First-principles data

Q: What does r²SCAN give for a Ga atom (bonded to 4 O; to 5 O without the defect; 2.19 Å from the defect) at an O vacancy (charge +2; the missing O was bonded to 2 In, 1 Ga and 1 Zn; nearest metals Ga at 2.2 Å, Zn at 2.4 Å, In at 2.4 Å, In at 3.0 Å and Zn at 3.4 Å) in InGaZnO4 in the amorphous phase (remark: not checked against measurements; a learned potential made the glass; without the cell's charged background, about 0.2 eV higher per unit of positive charge; with the core hole its sign may differ)?
A: The initial-state gallium 1s core-electron binding energy minus its mean value in the film without defects is 0.15 eV and the Ga 1s BE shift (initial state only, same atom, defective minus pristine) is 0.33 eV.

Q: What does r²SCAN give for a Ga atom (neighbours O at 1.80, 1.84, 1.85 and 1.89 Å; nearest metal Ga at 3.01 Å) in amorphous Ga-Zn oxide (Ga:Zn = 5:1) (defect-free, quenched sample 2) (remark: not checked against measurements; a learned potential made the glass)?
A: The initial-state gallium 1s core-electron binding energy minus its mean value in the film without defects is -0.02 eV.

Q: What does r²SCAN give for a Ga atom (bonded to 4 O; 3.82 Å from the defect) at an O vacancy holding one H (charge +1; as H on metal; the missing O was bonded to 3 In and 1 Ga; nearest metals Ga at 2.1 Å, In at 2.2 Å, In at 2.3 Å, In at 2.6 Å and Zn at 3.6 Å) in amorphous In-Ga-Zn-O (In:Ga:Zn = 3:2:1) (remark: not checked against measurements; a learned potential made the glass; without the cell's charged background, about 0.2 eV higher per unit of positive charge; with the core hole its sign may differ)?
A: The initial-state gallium 1s core-electron binding energy minus its mean value in the film without defects is 0.67 eV and the Ga 1s BE shift (initial state only, same atom, defective minus pristine) is -0.10 eV.

Task: estimate the r²SCAN result for a Ga atom (bonded to 4 O; 2.39 Å from the defect) at interstitial H (charge -1; as a hydroxyl; nearest metals Ga at 2.4 Å, Zn at 2.5 Å, Zn at 2.5 Å, Zn at 2.6 Å and Zn at 3.0 Å) in a-Ga-Zn-O (cation ratio Ga:Zn = 1:5) (remark: not checked against measurements; a learned potential made the glass; it may ionize in a larger cell; metals trap two of the electrons, and in HSE06 such forms are almost never as stable as charge +1; includes a lasting rearrangement of the glass; without the cell's charged background, about 0.2 eV higher per unit of positive charge; with the core hole its sign may differ).
Answer: initial-state gallium 1s core-electron binding energy minus its mean value in the film without defects 0.08 eV and Ga 1s BE shift (initial state only, same atom, defective minus pristine) -0.05 eV

Task: estimate the r²SCAN result for a Ga atom (bonded to 5 O; 2.83 Å from the defect) at interstitial H (charge -1; as a hydroxyl; nearest metals Ga at 2.6 Å, Ga at 2.6 Å, Ga at 2.7 Å, Ga at 2.8 Å and Ga at 2.8 Å) in a-In-Ga-O (cation ratio In:Ga = 1:5) (remark: not checked against measurements; a learned potential made the glass; metals trap two of the electrons, and in HSE06 such forms are almost never as stable as charge +1; includes a lasting rearrangement of the glass; without the cell's charged background, about 0.2 eV higher per unit of positive charge; with the core hole its sign may differ).
Answer: initial-state gallium 1s core-electron binding energy minus its mean value in the film without defects 0.02 eV and Ga 1s BE shift (initial state only, same atom, defective minus pristine) -0.03 eV

Q: What does r²SCAN give for a Ga atom (neighbours O at 1.86, 1.92, 1.93 and 2.07 Å; H at 1.62 Å; nearest metal Ga at 2.95 Å; 1.62 Å from the defect) at an O vacancy holding one H (charge +1; as H on metal; the missing O was bonded to 3 Ga; nearest metals Ga at 1.7 Å, Ga at 2.0 Å, Ga at 2.0 Å, Ga at 2.9 Å and Ga at 3.1 Å) in amorphous Ga2O3 (remark: not checked against measurements; a learned potential made the glass; without the cell's charged background, about 0.2 eV higher per unit of positive charge; with the core hole its sign may differ)?
A: The initial-state gallium 1s core-electron binding energy minus its mean value in the film without defects is 0.41 eV and the Ga 1s BE shift (initial state only, same atom, defective minus pristine) is 0.41 eV.

Q: What does r²SCAN give for a Ga atom (bonded to 5 O; 3.52 Å from the defect) at interstitial H (charge -1; as H on metal; nearest metals Ga at 1.8 Å, In at 1.9 Å, In at 2.7 Å, Ga at 2.9 Å and Ga at 3.4 Å) in a-In-Ga-O (cation ratio In:Ga = 1:2) (remark: not checked against measurements; a learned potential made the glass; usually not the lowest form at this charge; without the cell's charged background, about 0.2 eV higher per unit of positive charge; with the core hole its sign may differ)?
A: The initial-state gallium 1s core-electron binding energy minus its mean value in the film without defects is -0.10 eV and the Ga 1s BE shift (initial state only, same atom, defective minus pristine) is -0.12 eV.

Task: estimate the r²SCAN result for a Ga atom (bonded to 5 O; 3.65 Å from the defect) at an O vacancy holding two H (charge +2; as one H on metal and a hydroxyl; the missing O was bonded to 1 In, 1 Ga and 2 Zn; nearest metals Zn at 1.8 Å, Zn at 2.0 Å, Ga at 2.2 Å, In at 2.9 Å and Zn at 3.3 Å) in amorphous In-Ga-Zn-O (In:Ga:Zn = 2:1:2) (remark: not checked against measurements; a learned potential made the glass; without the cell's charged background, about 0.2 eV higher per unit of positive charge; with the core hole its sign may differ).
Answer: initial-state gallium 1s core-electron binding energy minus its mean value in the film without defects 0.19 eV and Ga 1s BE shift (initial state only, same atom, defective minus pristine) -0.07 eV

Task: estimate the r²SCAN result for a Ga atom (with a share of the trapped electrons; neighbours O at 1.91, 1.92 and 1.94 Å; nearest metal Ga at 2.40 Å; 2.02 Å from the defect) at an O vacancy holding one H (charge -1; as H on metal; the missing O was bonded to 2 Ga and 1 Zn; nearest metals Ga at 1.3 Å, Ga at 2.0 Å, Zn at 2.1 Å, Ga at 3.1 Å and Ga at 3.3 Å) in a-Ga-Zn-O (cation ratio Ga:Zn = 2:1) (remark: not checked against measurements; a learned potential made the glass; metals trap two of the electrons, and in HSE06 such forms are almost never as stable as charge +1; without the cell's charged background, about 0.2 eV higher per unit of positive charge; with the core hole its sign may differ).
Answer: initial-state gallium 1s core-electron binding energy minus its mean value in the film without defects 0.25 eV and Ga 1s BE shift (initial state only, same atom, defective minus pristine) 0.12 eV

Task: estimate the r²SCAN result for a Ga atom (bonded to 4 O; 2.74 Å from the defect) at interstitial H (charge -1; as a hydroxyl; nearest metals Ga at 2.4 Å, Zn at 2.5 Å, Zn at 2.5 Å, Zn at 2.7 Å and Ga at 2.7 Å) in amorphous In-Ga-Zn-O (In:Ga:Zn = 1:3:2) (remark: not checked against measurements; a learned potential made the glass; metals trap two of the electrons, and in HSE06 such forms are almost never as stable as charge +1; includes a lasting rearrangement of the glass; without the cell's charged background, about 0.2 eV higher per unit of positive charge; with the core hole its sign may differ).
Answer: initial-state gallium 1s core-electron binding energy minus its mean value in the film without defects -0.26 eV and Ga 1s BE shift (initial state only, same atom, defective minus pristine) 0.10 eV

Task: estimate the r²SCAN result for a Ga atom (bonded to 4 O; 3.73 Å from the defect) at interstitial H (charge +1; as a hydroxyl; nearest metals Ga at 2.4 Å, In at 2.5 Å, Ga at 2.5 Å, Zn at 2.6 Å and Ga at 2.9 Å) in amorphous In-Ga-Zn-O (In:Ga:Zn = 2:2:1) (remark: not checked against measurements; a learned potential made the glass; without the cell's charged background, about 0.2 eV higher per unit of positive charge; with the core hole its sign may differ).
Answer: initial-state gallium 1s core-electron binding energy minus its mean value in the film without defects 0.86 eV and Ga 1s BE shift (initial state only, same atom, defective minus pristine) 0.49 eV

Q: What does r²SCAN give for a Ga atom (bonded to 4 O; 3.94 Å from the defect) at interstitial H (charge +1; as a hydroxyl; nearest metals Ga at 2.5 Å, In at 2.5 Å, In at 2.6 Å, Ga at 2.7 Å and In at 2.8 Å) in amorphous In-Ga-Zn-O (In:Ga:Zn = 4:2:3) (remark: not checked against measurements; a learned potential made the glass; without the cell's charged background, about 0.2 eV higher per unit of positive charge; with the core hole its sign may differ)?
A: The initial-state gallium 1s core-electron binding energy minus its mean value in the film without defects is -0.07 eV and the Ga 1s BE shift (initial state only, same atom, defective minus pristine) is -0.06 eV.

Q: What does r²SCAN give for a Ga atom (bonded to 4 O; 3.59 Å from the defect) at an O vacancy holding one H (charge +1; as H on metal; the missing O was bonded to 2 In and 2 Zn; nearest metals Zn at 1.9 Å, In at 2.1 Å, In at 2.5 Å, Zn at 3.0 Å and Ga at 3.4 Å) in amorphous In-Ga-Zn-O (In:Ga:Zn = 1:1:2) (remark: not checked against measurements; a learned potential made the glass; without the cell's charged background, about 0.2 eV higher per unit of positive charge; with the core hole its sign may differ)?
A: The initial-state gallium 1s core-electron binding energy minus its mean value in the film without defects is -0.43 eV and the Ga 1s BE shift (initial state only, same atom, defective minus pristine) is 0.03 eV.

Q: What does r²SCAN give for a Ga atom (bonded to 4 O; 2.70 Å from the defect) at interstitial H (charge -1; as H on metal; nearest metals Zn at 1.6 Å, In at 2.1 Å, Ga at 2.7 Å, Zn at 2.8 Å and In at 3.2 Å) in amorphous In-Ga-Zn-O (In:Ga:Zn = 2:1:1) (remark: not checked against measurements; a learned potential made the glass; usually not the lowest form at this charge; without the cell's charged background, about 0.2 eV higher per unit of positive charge; with the core hole its sign may differ)?
A: The initial-state gallium 1s core-electron binding energy minus its mean value in the film without defects is -0.23 eV and the Ga 1s BE shift (initial state only, same atom, defective minus pristine) is 0.00 eV.

Q: What does r²SCAN give for a Ga atom (bonded to 4 O; 3.38 Å from the defect) at an O vacancy (charge +2; the missing O was bonded to 2 Ga and 1 Zn; nearest metals Ga at 1.9 Å, Ga at 2.0 Å, Zn at 2.2 Å, Zn at 3.1 Å and Ga at 3.2 Å) in a-Ga-Zn-O (cation ratio Ga:Zn = 1:1) (remark: not checked against measurements; a learned potential made the glass; without the cell's charged background, about 0.2 eV higher per unit of positive charge; with the core hole its sign may differ)?
A: The initial-state gallium 1s core-electron binding energy minus its mean value in the film without defects is -0.07 eV and the Ga 1s BE shift (initial state only, same atom, defective minus pristine) is 0.04 eV.

Task: estimate the r²SCAN result for a Ga atom (bonded to 4 O; to 5 O without the defect; 2.31 Å from the defect) at an O vacancy (charge +2; the missing O was bonded to 2 In, 1 Ga and 1 Zn; nearest metals Ga at 2.3 Å, In at 2.3 Å, In at 2.5 Å, Zn at 2.7 Å and In at 3.6 Å) in amorphous In-Ga-Zn oxide (In:Ga:Zn = 4:1:1) (remark: not checked against measurements; a learned potential made the glass; includes a lasting rearrangement of the glass; without the cell's charged background, about 0.2 eV higher per unit of positive charge; with the core hole its sign may differ).
Answer: initial-state gallium 1s core-electron binding energy minus its mean value in the film without defects 0.01 eV and Ga 1s BE shift (initial state only, same atom, defective minus pristine) 0.13 eV